First-principles data

When InTi3 (I4/mmm) is calculated with DFT-r2SCAN, the CIELAB lightness L* is 79, the color coordinate a* is 1, the CIELAB b* is 2 and the CIE 1976 a,b chroma is 2. When Al4Pt4Y3 (Immm) is calculated with DFT-r2SCAN, the interband part of Im ε(ω) at a photon energy of 3 eV is 11 and the interband part of Im ε(ω) at a photon energy of 5 eV is 6.4. We ran DFT-r2SCAN on LiC4PN4F2 (Pbcm) and found that its mean Bader atomic volume of lithium is 3.3 Å³, its mean Bader atomic volume of carbon is 11.1 Å³, its mean Bader atomic volume of phosphorus is 3.0 Å³, its mean Bader atomic volume of nitrogen is 23.6 Å³ and its mean Bader atomic volume of fluorine is 15.7 Å³. We ran r²SCAN+U on FeH2LiO6P2 (I-42d) and found that its compression modulus is 51 GPa. When Ga2Ir2Ti (Pmmn) is calculated with DFT-r2SCAN, the volume is 16.0 A^3/atom. We ran DFT-r2SCAN on Au3Pd2Zn4 (C2/m) and found that its CIELAB lightness L* is 88, its color coordinate a* is -3, its CIELAB b* is 26 and its CIE 1976 a,b chroma is 26. When CuGaIrPd (F-43m) is calculated with DFT-r2SCAN, the iridium 5d occupation number per atom is 8.2, the occupied Ir 5d band center relative to the Fermi level is -2.51 eV, the palladium 4d occupation number per atom is 9.3, the occupied Pd 4d band center relative to the Fermi level is -3.39 eV, the copper 3d occupation number per atom is 9.7 and the occupied Cu 3d band center relative to the Fermi level is -2.50 eV. We ran r²SCAN+rVV10 shifted to the HSE06 gap on Ho3PaRb3S8 (R-3m) and found that its ordinary refractive index at 589 nm is 2.29 and its c-axis refractive index at 589 nm is 2.06. We ran DFT-r2SCAN on HfNb3Ti (Cmcm) and found that its volume is 18.6 A^3/atom. We ran DFT-r2SCAN on AgGaZn2 (Imm2) and found that its C_abs/V of a small sphere in water (400–700 nm) is 6.7 μm²/μm³ and its C_abs/V of a small sphere in water (700–1350 nm) is 1.9 μm²/μm³. We ran DFT-r2SCAN on CeO6Te2 (P21/c) and found that its pressure coefficient of the band gap dE_g/dP is 12.6 meV/GPa, its computed hydrostatic deformation potential of the gap (dE_g/dlnV) is -0.55 eV, its computed volume deformation potential of the minimum direct band gap is -0.55 eV and its K is 44.1 GPa. We ran r²SCAN+U on FeInIrO6 (P-31c) and found that its pressure coefficient of the band gap dE_g/dP is -6.7 meV/GPa, its computed hydrostatic deformation potential of the gap (dE_g/dlnV) is 1.15 eV, its computed volume deformation potential of the minimum direct band gap is 0.77 eV, its logarithmic volume derivative of the magnetic moment is 0.27 and its K is 172 GPa. We ran DFT-r2SCAN on HfCoZn2 (Pmmn) (remark: metallic, and in good metals electrons carry most of the heat) and found that its Pugh ratio (K/G) is 3.09, its longitudinal speed of sound is 4.19 km s⁻¹, its S-wave velocity V_S is 1.99 km s⁻¹, its average sound velocity is 2.24 km s⁻¹, its Debye temperature θ_D is 273 K and its minimal lattice thermal conductivity (k_min) is 0.76 W m⁻¹ K⁻¹. When Cs2Sr2BiSb (P4mm) is calculated with r²SCAN+rVV10 shifted to the HSE06 gap, the static refractive index n(0) is 2.51, the ion-clamped dielectric constant is 6.30, the real part of the complex refractive index at 589 nm is 3.26, the double refraction at long wavelengths is 0.016, the double refraction for 589 nm light is 0.217 and the direct absorption onset at α = 1 μm⁻¹ is 2.07 eV. When Ni9IrPt2 (P4/mmm) is calculated with DFT-r2SCAN, the volume is 11.8 A^3/atom. We ran r²SCAN shifted to the HSE06 gap on K2NaV5O14·5H2O (P-1) and found that its 589 nm refractive index along an indicatrix axis inclined at 17° to a is 1.98, its principal refractive index at 589 nm (axis inclined 50° to c) is 2.00 and its RI at 589 nm (vibration direction 38° from b) is 2.02.